| formula | symmetry | system | functional | remark | result | measured |
|---|---|---|---|---|---|---|
| ZnCo2Y | R3m, no. 160 | - | DFT-PBEsol | - | N(E) within ~0.2 eV of E_F 1.007 states/eV per atom; ⟨v_F⟩ 2.310 10⁵ m/s; spin polarisation of the electronic states near the Fermi level -37.08 %; isotropic shear modulus μ (Hill approximation) 46.86 GPa; Young's modulus (Voigt–Reuss–Hill average) 121.8 GPa; C11 203.2 GPa | - |
| (010)-oriented NbTi5 surface | Amm2, no. 38 | 8.2 Å thick layer | DFT-HSE06 | - | theoretical VBM–CBM gap 0.00 eV | - |
| Au5Pd4 | I4/mmm, no. 139 | - | EAM (force field) | - | compression modulus 175 GPa | - |
| GeSiC3 | Imm2, no. 44 | - | DFT-r2SCAN | doubtful: the average over energy may be far from the value at the Fermi level itself, and can even change the other way | N(E) within ~0.4 eV of E_F 0.081 states/eV per atom | - |
| Fe3Si | P63/mmc | (0001) surface, 8.1 Å film | DFT-HSE06 | - | theoretical VBM–CBM gap 0.00 eV | bulk Fe3Si (Fm-3m): band gap 0 eV (metallic, no gap) |
| CoRh2IrO8 | Cmmm, no. 65 | neutral Rh vacancy defect, 24-site supercell | HSEsol | - | highest spin magnetic moment among all atomic sites 0.698 μ_B | - |
| Ru2LaGeSi | I4mm, no. 107 | - | PET-MAD-S 1.6 (machine-learned potential) | - | mean atomic volume 18.4 Å3/atom | - |
| YGeS | I4/mmm, no. 139 | - | DFT-r2SCAN | - | unit-cell parameter a 3.768 Å; lattice constant c 17.71 Å; volumetric mass density 5.114 g/cm^3; mean NN distance 2.726 Å; shortest interatomic contact 2.664 Å | - |